DFT results

HCOO adsorbed on a (110) molybdenum surface already carrying 2.3 acetylacetonate groups per square nanometer, 1.75 nm² cell, acac: acetylacetonate by rev-vdW-DF2 (remark: the layer has a lower arrangement that the search missed) → minimum adsorbate–surface O–Mo distance 2.14 angstrom, minimum adsorbate–surface C–Mo distance 2.33 angstrom, maximum O-C bond length within the adsorbate 1.37 angstrom, length of the C–H bond in the adsorbed state 1.10 angstrom